Computed values

hexagonal lanthanum sesquioxide, substitutional silicon on the lanthanum site paired with substitutional nitrogen on the oxygen site (Si_La–N_O), +3 charge state, spin-1/2, at the O site with 4 La neighbors at an average distance of 2.39 Å, near-C1 symmetry by PBEsol on HSE06 geometries -> integrated spin density summed over all La sites 0.02 electrons, integrated spin density summed over all N sites 0.58 electrons, integrated spin density summed over all O sites 0.39 electrons, integrated spin density summed over all Si sites 0.01 electrons